NiCrO4 [Cmcm] by r2SCAN+rVV10 => shear modulus 59 GPa, Young's modulus 145 GPa
Sr3PbSe4 [Cmmm], As on Se's site by the study of a defect (r2SCAN+rVV10, against HSE06's band edges, with one trapped carrier's self-interaction removed) => defect's formation energy in mid-gap, under the growth that favours it 0.75 eV
OsRe4C2 [No. 194] by r2SCAN meta-GGA => magnetic moment 0.00 μB/atom
Cs2InGaF6 [Fm-3m] by QSGW with the vertex => band gap by QSGW with the vertex 7.30 eV, least direct gap by QSGW with the vertex 7.63 eV